Compound	Space group	System	Method	Result	experimental value
rock-salt ZrC	#225	at 10 GPa	DFT-PBEsol	unit-cell parameter a 4.611 Å; mass per unit volume 6.994 g/cm3; mean distance to the closest neighbouring atom 2.306 Å; minimum distance from C to its nearest neighbors 2.306 Å; largest C–ligand distance in the first coordination shell 2.306 Å; relative change in volume ΔV/V_0 -3.842 %	ZrC (B1 (NaCl), Fm-3m) at ambient pressure: a = 4.703 Å (298 K); ZrC (Fm-3m) at ambient pressure: density = 6.7 g/cm³ (ceramic, bulk density)
CdZn2Te3	#20	-	bond-order (force field)	shear modulus (VRH average) 20.50 GPa; E_VRH 53.82 GPa; Poisson's ratio (Voigt–Reuss–Hill average) 0.313; longitudinal acoustic velocity (polycrystalline average) 3.577 km s⁻¹; polycrystalline transverse sound velocity 1.868 km s⁻¹; elastic-constant Debye temperature T_D 201.4 K	-